Calculated properties

We ran PBEsol on the band of the antisymmetric Ge-H stretch of GeH3 bonded to Ge (mixed with the antisymmetric Ge-H stretch of GeH3 bonded to Si; 2 modes per cell) at the reacting site after the step Ge2H6(g) → GeH3* + GeH3* (at neighbouring atoms of two dimers in one row (bare Si and bare Ge)) on otherwise hydrogen-saturated 2×1 silicon (001) surface (2.4 nm² surface cell) (remark: not checked against measurements; the product may have lower forms) and found that its IR intensity per cell with the field normal to the surface is 17 km/mol.